DFT results

ScYSi2O7 (P2/c, #13)
functional: diffusion Monte Carlo on cohesion (with LDA's fixed nodes, against r2SCAN)
diffusion Monte Carlo correction to the cohesive energy: 0.07 eV atom⁻¹

Al2SiSe (I-42d)
functional: diffusion Monte Carlo on cohesion (with LDA's fixed nodes, against r2SCAN)
diffusion Monte Carlo correction to the cohesive energy: 0.00 eV atom⁻¹

yttrium(III) selenide (Fddd, #70)
functional: diffusion Monte Carlo on cohesion (with LDA's fixed nodes, against r2SCAN+rVV10)
diffusion Monte Carlo correction to the cohesive energy: -0.02 eV atom⁻¹

Ba4N2HBr (R-3m, #166)
functional: diffusion Monte Carlo on cohesion (with LDA's fixed nodes, against r2SCAN)
diffusion Monte Carlo correction to the cohesive energy: -0.02 eV atom⁻¹

Cs2Ba2O3 (P21/c)
functional: diffusion Monte Carlo on cohesion (with LDA's fixed nodes, against r2SCAN+rVV10)
diffusion Monte Carlo correction to the cohesive energy: -0.24 eV atom⁻¹

Ca2(CO3)F2 (Pbcn)
functional: diffusion Monte Carlo on cohesion (with LDA's fixed nodes, against r2SCAN)
diffusion Monte Carlo correction to the cohesive energy: -0.09 eV atom⁻¹

zinc-blende aluminum arsenide (F-43m, #216)
functional: diffusion Monte Carlo on cohesion (with LDA's fixed nodes, against r2SCAN+rVV10)
diffusion Monte Carlo correction to the cohesive energy: -0.18 eV atom⁻¹

lithium borocarbide (P63/mmc, #194)
functional: diffusion Monte Carlo on cohesion (with LDA's fixed nodes, against r2SCAN)
diffusion Monte Carlo correction to the cohesive energy: -0.08 eV atom⁻¹